Calculated properties

polar orthorhombic (Pca21) HfO2 with La on 6.25% of the cation sites and Nb on 6.25% of the cation sites, (001) film at +2% biaxial strain, one quasi-random Hf28La2Nb2O64 cell, lowest unconstrained path found for polarization reversal in 32 formula units | r²SCAN+rVV10 (remark: not checked against measurements; the path passes a structure below both polar states) | ferroelectric switching energy barrier: 8.8 meV per formula unit